{"compound": "Ga2Pd6Mn", "space_group": "C2/m, no. 12", "method": "r2SCAN", "modulus of the gallium nuclear quadrupole coupling e²Qq/h [MHz]": 6.66, "highest NQR transition frequency for Ga [MHz]": 3.36}
{"compound": "LuCrOS2", "space_group": "C2/m", "method": "r2SCAN", "modulus of the oxygen nuclear quadrupole coupling e²Qq/h [MHz]": 2.19, "highest NQR transition frequency for O [MHz]": 0.655}
{"compound": "Ru3Hf3GeAs2", "space_group": "P-62m, no. 189", "method": "r2SCAN", "modulus of the ruthenium nuclear quadrupole coupling e²Qq/h [MHz]": 54.2, "highest NQR transition frequency for Ru [MHz]": 16.2, "germanium electric field gradient (Vzz) [×10²¹ V/m²]": -7.95, "asymmetry parameter of the electric field gradient at Ge": 0.00, "modulus of the germanium nuclear quadrupole coupling e²Qq/h [MHz]": 37.7, "highest NQR transition frequency for Ge [MHz]": 6.28}
{"compound": "Zn3Ba2As2O2", "space_group": "I4/mmm, no. 139", "method": "r2SCAN", "modulus of the arsenic nuclear quadrupole coupling e²Qq/h [MHz]": 13.5, "highest NQR transition frequency for As [MHz]": 6.77, "oxygen electric field gradient (Vzz) [×10²¹ V/m²]": 7.70, "asymmetry parameter of the electric field gradient at O": 0.51, "modulus of the oxygen nuclear quadrupole coupling e²Qq/h [MHz]": 4.77, "highest NQR transition frequency for O [MHz]": 1.37}
{"compound": "CuLaON", "space_group": "P4/nmm, no. 129", "method": "r2SCAN", "modulus of the copper nuclear quadrupole coupling e²Qq/h [MHz]": 16.6, "highest NQR transition frequency for Cu [MHz]": 8.30, "oxygen electric field gradient (Vzz) [×10²¹ V/m²]": 1.25, "asymmetry parameter of the electric field gradient at O": 0.00, "modulus of the oxygen nuclear quadrupole coupling e²Qq/h [MHz]": 0.772, "highest NQR transition frequency for O [MHz]": 0.231}
{"compound": "AgLaSrSi3", "space_group": "Fmmm, no. 69", "method": "r2SCAN", "modulus of the lanthanum nuclear quadrupole coupling e²Qq/h [MHz]": 5.93, "highest NQR transition frequency for La [MHz]": 1.25, "silver electric field gradient (Vzz) [×10²¹ V/m²]": 13.4, "asymmetry parameter of the electric field gradient at Ag": 0.07}
{"compound": "Ti3NbN", "space_group": "C2/m", "method": "r2SCAN", "modulus of the nitrogen nuclear quadrupole coupling e²Qq/h [MHz]": 0.674, "highest NQR transition frequency for N [MHz]": 0.670}
{"compound": "SrSc2Te4", "space_group": "Cmcm", "method": "r2SCAN+rVV10", "modulus of the scandium nuclear quadrupole coupling e²Qq/h [MHz]": 11.7, "highest NQR transition frequency for Sc [MHz]": 2.49}
{"compound": "Bi4Pd3CaSr2", "space_group": "P-4m2, no. 115", "method": "r2SCAN+rVV10", "modulus of the calcium nuclear quadrupole coupling e²Qq/h [MHz]": 0.215, "highest NQR transition frequency for Ca [MHz]": 0.046}
{"compound": "orthorhombic AlCsH4", "method": "r2SCAN", "modulus of the aluminum nuclear quadrupole coupling e²Qq/h [MHz]": 1.80, "highest NQR transition frequency for Al [MHz]": 0.531}
{"compound": "PdRh9Nb2", "space_group": "P4/mmm, no. 123", "method": "r2SCAN", "modulus of the palladium nuclear quadrupole coupling e²Qq/h [MHz]": 27.0, "highest NQR transition frequency for Pd [MHz]": 8.11}
{"compound": "CsRbGd2S4", "space_group": "P-6m2", "method": "r2SCAN+rVV10", "modulus of the rubidium nuclear quadrupole coupling e²Qq/h [MHz]": 22.1, "highest NQR transition frequency for Rb [MHz]": 11.0, "gadolinium electric field gradient (Vzz) [×10²¹ V/m²]": 5.20, "asymmetry parameter of the electric field gradient at Gd": 0.01, "modulus of the gadolinium nuclear quadrupole coupling e²Qq/h [MHz]": 160, "highest NQR transition frequency for Gd [MHz]": 79.8}
{"compound": "VNi2Se4", "space_group": "C2/m, no. 12", "method": "r2SCAN", "modulus of the vanadium nuclear quadrupole coupling e²Qq/h [MHz]": 5.20, "highest NQR transition frequency for V [MHz]": 1.08}
{"compound": "Cs5As2Br2", "space_group": "Cmce", "method": "r2SCAN+rVV10", "modulus of the bromine nuclear quadrupole coupling e²Qq/h [MHz]": 13.4, "highest NQR transition frequency for Br [MHz]": 6.72}
{"compound": "Zn11LaGe", "space_group": "C2/m, no. 12", "method": "r2SCAN", "modulus of the germanium nuclear quadrupole coupling e²Qq/h [MHz]": 29.9, "highest NQR transition frequency for Ge [MHz]": 4.96}
{"compound": "Al2AuCo", "space_group": "P4/mmm, no. 123", "method": "r2SCAN", "modulus of the aluminum nuclear quadrupole coupling e²Qq/h [MHz]": 0.638, "highest NQR transition frequency for Al [MHz]": 0.191}
{"compound": "Ir3Sc3Ge2Si", "space_group": "P-62m, no. 189", "method": "r2SCAN", "modulus of the germanium nuclear quadrupole coupling e²Qq/h [MHz]": 23.8, "highest NQR transition frequency for Ge [MHz]": 3.97, "silicon electric field gradient (Vzz) [×10²¹ V/m²]": -1.54, "asymmetry parameter of the electric field gradient at Si": 0.00}
{"compound": "Pr2CoTiO6", "space_group": "P21/c", "method": "r2SCAN+U", "modulus of the titanium nuclear quadrupole coupling e²Qq/h [MHz]": 4.60, "highest NQR transition frequency for Ti [MHz]": 0.915}
{"compound": "GdMgPd", "space_group": "P-62m", "method": "r2SCAN", "modulus of the magnesium nuclear quadrupole coupling e²Qq/h [MHz]": 2.06, "highest NQR transition frequency for Mg [MHz]": 0.569}
{"compound": "BaAsN", "space_group": "P-6m2, no. 187", "method": "r2SCAN+rVV10", "modulus of the nitrogen nuclear quadrupole coupling e²Qq/h [MHz]": 3.66, "highest NQR transition frequency for N [MHz]": 2.75}
{"compound": "Al2Ir2Fe2TaTi", "space_group": "P-4m2, no. 115", "method": "r2SCAN", "modulus of the tantalum nuclear quadrupole coupling e²Qq/h [MHz]": 57.7, "highest NQR transition frequency for Ta [MHz]": 12.2, "iron electric field gradient (Vzz) [×10²¹ V/m²]": 1.23, "asymmetry parameter of the electric field gradient at Fe": 0.25}
{"compound": "C10H11ClO4S", "space_group": "P21, no. 4", "method": "r2SCAN+rVV10", "modulus of the chlorine nuclear quadrupole coupling e²Qq/h [MHz]": 71.6, "highest NQR transition frequency for Cl [MHz]": 35.8}
{"compound": "Al3PdHf3Ge2", "space_group": "P-62m, no. 189", "method": "r2SCAN", "modulus of the palladium nuclear quadrupole coupling e²Qq/h [MHz]": 47.6, "highest NQR transition frequency for Pd [MHz]": 14.3, "aluminum electric field gradient (Vzz) [×10²¹ V/m²]": -1.55, "asymmetry parameter of the electric field gradient at Al": 0.13, "modulus of the aluminum nuclear quadrupole coupling e²Qq/h [MHz]": 5.48, "highest NQR transition frequency for Al [MHz]": 1.64}
{"compound": "RbPbBiBr6", "space_group": "P-31c", "method": "r2SCAN+rVV10", "modulus of the bromine nuclear quadrupole coupling e²Qq/h [MHz]": 126, "highest NQR transition frequency for Br [MHz]": 72.6}
{"compound": "AuNbTi2", "space_group": "P4/mmm, no. 123", "method": "r2SCAN", "modulus of the niobium nuclear quadrupole coupling e²Qq/h [MHz]": 68.8, "highest NQR transition frequency for Nb [MHz]": 11.5}
{"compound": "CuGePSe", "space_group": "R3m, no. 160", "method": "r2SCAN", "modulus of the germanium nuclear quadrupole coupling e²Qq/h [MHz]": 5.04, "highest NQR transition frequency for Ge [MHz]": 0.840, "phosphorus electric field gradient (Vzz) [×10²¹ V/m²]": -7.86, "asymmetry parameter of the electric field gradient at P": 0.00, "selenium electric field gradient (Vzz) [×10²¹ V/m²]": 33.5, "asymmetry parameter of the electric field gradient at Se": 0.00}
{"compound": "Ca2NiPdN", "space_group": "P4/mmm", "method": "r2SCAN", "modulus of the nickel nuclear quadrupole coupling e²Qq/h [MHz]": 12.2, "highest NQR transition frequency for Ni [MHz]": 6.11, "nitrogen electric field gradient (Vzz) [×10²¹ V/m²]": -1.94, "asymmetry parameter of the electric field gradient at N": 0.00, "modulus of the nitrogen nuclear quadrupole coupling e²Qq/h [MHz]": 0.960, "highest NQR transition frequency for N [MHz]": 0.720}
{"compound": "Ba3LaIrO6", "space_group": "R-3c", "method": "r2SCAN", "modulus of the lanthanum nuclear quadrupole coupling e²Qq/h [MHz]": 195, "highest NQR transition frequency for La [MHz]": 41.8, "oxygen electric field gradient (Vzz) [×10²¹ V/m²]": 9.19, "asymmetry parameter of the electric field gradient at O": 0.17, "modulus of the oxygen nuclear quadrupole coupling e²Qq/h [MHz]": 5.69, "highest NQR transition frequency for O [MHz]": 1.70}
{"compound": "ZrTi2Co", "space_group": "Pnma", "method": "r2SCAN", "modulus of the titanium nuclear quadrupole coupling e²Qq/h [MHz]": 32.8, "highest NQR transition frequency for Ti [MHz]": 6.74, "cobalt electric field gradient (Vzz) [×10²¹ V/m²]": -1.71, "asymmetry parameter of the electric field gradient at Co": 0.44, "modulus of the cobalt nuclear quadrupole coupling e²Qq/h [MHz]": 17.4, "highest NQR transition frequency for Co [MHz]": 3.66}
{"compound": "Zn2Cu6Ge", "space_group": "P-1, no. 2", "method": "r2SCAN", "modulus of the germanium nuclear quadrupole coupling e²Qq/h [MHz]": 12.7, "highest NQR transition frequency for Ge [MHz]": 2.11}
{"compound": "GaMnSe3", "space_group": "C2/m, no. 12", "method": "r2SCAN+rVV10", "modulus of the gallium nuclear quadrupole coupling e²Qq/h [MHz]": 39.7, "highest NQR transition frequency for Ga [MHz]": 20.6}
{"compound": "Pd2TaMg", "space_group": "P4/mmm, no. 123", "method": "r2SCAN", "modulus of the palladium nuclear quadrupole coupling e²Qq/h [MHz]": 24.2, "highest NQR transition frequency for Pd [MHz]": 7.26}